Calculated properties

formula & symmetry & case & theory & remark & result \\
\hline
zinc-blende GeSi & F4̄3m & gold in an interstitial position (Auᵢ) & r2SCAN with HSE06 band edges & a lower state may be missing & highest stable charge q 1 e; minimum stable charge q_min 0.00 e \\
surface reaction BF₂_ads → BF_ads + F_ads on single-crystal Mo(321) & - & - & rev-vdW-DF2 & - & stretched F-B bond length in the TS geometry (bond breaking) 1.65 Å; transition-state imaginary-mode wavenumber with immobile slab atoms, sign dropped 176 cm-1; total net Bader charge of the adsorbed species in the TS geometry -0.91 e; change in forward activation energy on including zero-point energy -0.04 eV \\